tetragonal Sr$_2$Pd$_4$AgIn$_3$ (#115) by r2SCAN meta-GGA -> average QTAIM atomic volume of Sr 20.0 Å³, average QTAIM atomic volume of Pd 25.0 Å³, average QTAIM atomic volume of Ag 22.5 Å³, average QTAIM atomic volume of In 22.6 Å³
orthorhombic CaAgAu (#62) by r2SCAN meta-GGA -> average QTAIM atomic volume of Ca 14.1 Å³, average QTAIM atomic volume of Ag 23.1 Å³, average QTAIM atomic volume of Au 29.9 Å³
monoclinic Co(VO)$_2$(PO$_4$)$_2$ (#14) by r2SCAN+U -> average QTAIM atomic volume of Co 9.2 Å³, average QTAIM atomic volume of V 7.2 Å³, average QTAIM atomic volume of P 2.8 Å³, average QTAIM atomic volume of O 14.1 Å³
tetragonal MgFeIr$_6$ (#123) by r2SCAN meta-GGA -> average QTAIM atomic volume of Mg 4.6 Å³, average QTAIM atomic volume of Fe 8.9 Å³, average QTAIM atomic volume of Ir 16.6 Å³
tetragonal BaMnCoAs$_2$ (#119) by r2SCAN meta-GGA -> average QTAIM atomic volume of Ba 26.8 Å³, average QTAIM atomic volume of Mn 13.1 Å³, average QTAIM atomic volume of Co 14.3 Å³, average QTAIM atomic volume of As 27.8 Å³
FeHPO4 (Pnma) by r2SCAN+U -> average QTAIM atomic volume of Fe 11.4 Å³, average QTAIM atomic volume of H 1.1 Å³, average QTAIM atomic volume of P 2.7 Å³, average QTAIM atomic volume of O 14.4 Å³
monoclinic TlPuO(AsO$_4$) (#15) by r2SCAN+U -> average QTAIM atomic volume of Tl 28.8 Å³, average QTAIM atomic volume of Pu 16.6 Å³, average QTAIM atomic volume of As 8.0 Å³, average QTAIM atomic volume of O 16.2 Å³
tetragonal CmSi$_2$ (#141) by r2SCAN meta-GGA -> ⟨V$_{Bader}$⟩(Cm) 20.1 Å³, average QTAIM atomic volume of Si 19.0 Å³
orthorhombic Y$_3$In$_5$ (#65) by r2SCAN meta-GGA -> average QTAIM atomic volume of Y 18.1 Å³, average QTAIM atomic volume of In 30.2 Å³
tetragonal Zr$_3$NbZn$_4$ (#123) by r2SCAN meta-GGA -> average QTAIM atomic volume of Zr 16.6 Å³, average QTAIM atomic volume of Nb 17.4 Å³, average QTAIM atomic volume of Zn 18.7 Å³
CdSeCl (P2/m) by r2SCAN+rVV10 -> average QTAIM atomic volume of Cd 19.8 Å³, average QTAIM atomic volume of Se 30.3 Å³, average QTAIM atomic volume of Cl 31.1 Å³
triclinic RbHg$_2$F$_8$ (#2) by r2SCAN meta-GGA -> average QTAIM atomic volume of Rb 26.3 Å³, average QTAIM atomic volume of Hg 15.6 Å³, average QTAIM atomic volume of F 14.6 Å³
La2MgIr4As3 (P-4m2) by r2SCAN meta-GGA -> average QTAIM atomic volume of La 20.1 Å³, average QTAIM atomic volume of Mg 5.6 Å³, average QTAIM atomic volume of Ir 22.5 Å³, average QTAIM atomic volume of As 17.4 Å³
Rb5Sb2Br2 (Cmce) by r2SCAN+rVV10 -> average QTAIM atomic volume of Rb 31.0 Å³, average QTAIM atomic volume of Sb 57.1 Å³, average QTAIM atomic volume of Br 49.6 Å³
K2EuP2S7 (C2, No. 5) by r2SCAN+rVV10 -> average QTAIM atomic volume of K 21.5 Å³, average QTAIM atomic volume of Eu 18.2 Å³, average QTAIM atomic volume of P 10.1 Å³, average QTAIM atomic volume of S 31.5 Å³
YNiAl (Pnma) by r2SCAN meta-GGA -> average QTAIM atomic volume of Y 15.7 Å³, average QTAIM atomic volume of Ni 24.5 Å³, average QTAIM atomic volume of Al 13.8 Å³
orthorhombic SrBiSb (#63) by r2SCAN+rVV10 -> average QTAIM atomic volume of Sr 20.2 Å³, average QTAIM atomic volume of Bi 37.7 Å³, average QTAIM atomic volume of Sb 38.7 Å³
monoclinic MoICl$_3$ (#9) by r2SCAN+U+rVV10 -> average QTAIM atomic volume of Mo 14.0 Å³, average QTAIM atomic volume of I 38.1 Å³, average QTAIM atomic volume of Cl 27.8 Å³
Ta14VW (Cmmm) by r2SCAN meta-GGA -> average QTAIM atomic volume of Ta 17.8 Å³, average QTAIM atomic volume of V 12.8 Å³, average QTAIM atomic volume of W 20.8 Å³
trigonal Mn$_4$Nb$_2$O$_9$ (#165) by r2SCAN+U -> average QTAIM atomic volume of Mn 10.0 Å³, average QTAIM atomic volume of Nb 9.3 Å³, average QTAIM atomic volume of O 13.0 Å³
cubic SrCu$_4$Sn (#216) by r2SCAN meta-GGA -> average QTAIM atomic volume of Sr 15.9 Å³, average QTAIM atomic volume of Cu 14.8 Å³, average QTAIM atomic volume of Sn 24.3 Å³
trirutile-type Li$_2$GeF$_6$ by r2SCAN meta-GGA -> average QTAIM atomic volume of Li 2.9 Å³, average QTAIM atomic volume of Ge 5.4 Å³, average QTAIM atomic volume of F 13.3 Å³
CaAu2In (P63/mmc) by r2SCAN meta-GGA -> average QTAIM atomic volume of Ca 13.4 Å³, average QTAIM atomic volume of Au 26.7 Å³, average QTAIM atomic volume of In 22.1 Å³
Ca3Mg7Ir4 (C2/m) by r2SCAN meta-GGA -> average QTAIM atomic volume of Ca 14.4 Å³, average QTAIM atomic volume of Mg 8.1 Å³, average QTAIM atomic volume of Ir 47.4 Å³
monoclinic HoNbO$_4$ (#15) by r2SCAN meta-GGA -> average QTAIM atomic volume of Ho 12.3 Å³, average QTAIM atomic volume of Nb 9.5 Å³, average QTAIM atomic volume of O 12.7 Å³
tetragonal V$_5$Pd$_4$Pt (#123) by r2SCAN meta-GGA -> average QTAIM atomic volume of V 10.6 Å³, average QTAIM atomic volume of Pd 17.6 Å³, average QTAIM atomic volume of Pt 18.7 Å³
monoclinic Mg$_8$Ni$_2$Ir (#12) by r2SCAN meta-GGA -> average QTAIM atomic volume of Mg 6.9 Å³, average QTAIM atomic volume of Ni 39.9 Å³, average QTAIM atomic volume of Ir 52.5 Å³
orthorhombic SrNi$_6$Sn$_6$ (#71) by r2SCAN meta-GGA -> average QTAIM atomic volume of Sr 16.2 Å³, average QTAIM atomic volume of Ni 13.8 Å³, average QTAIM atomic volume of Sn 20.2 Å³
monoclinic Sc$_6$PdZn$_3$ (#11) by r2SCAN meta-GGA -> average QTAIM atomic volume of Sc 13.4 Å³, average QTAIM atomic volume of Pd 31.7 Å³, average QTAIM atomic volume of Zn 27.6 Å³
monoclinic RbZrP$_2$Se$_7$ (#5) by r2SCAN+rVV10 -> average QTAIM atomic volume of Rb 30.7 Å³, average QTAIM atomic volume of Zr 14.4 Å³, average QTAIM atomic volume of P 15.4 Å³, average QTAIM atomic volume of Se 34.1 Å³
monoclinic YNpCl$_6$ (#5) by r2SCAN+rVV10 -> average QTAIM atomic volume of Y 13.9 Å³, average QTAIM atomic volume of Np 21.1 Å³, average QTAIM atomic volume of Cl 34.3 Å³
monoclinic ThPtH (#11) by r2SCAN meta-GGA -> average QTAIM atomic volume of Th 20.3 Å³, average QTAIM atomic volume of Pt 24.9 Å³, average QTAIM atomic volume of H 6.8 Å³